1. InGaZnO4 with an amorphous structure, O atom (bonded to 3 In and 1 Zn; 3.62 Å from the defect) at an O vacancy (charge 0; the missing O was bonded to 1 In and 3 Zn; nearest metals In at 1.5 Å, Zn at 2.0 Å, Zn at 2.1 Å, Zn at 2.2 Å and Ga at 3.9 Å): r2SCAN (remark: not checked against measurements; a learned potential made the glass; with the core hole its sign may differ) initial-state O 1s binding-energy shift (relative to its element's mean in the defect-free film) 0.10 eV, initial-state O 1s binding-energy shift (relative to the same atom without the defect) 0.02 eV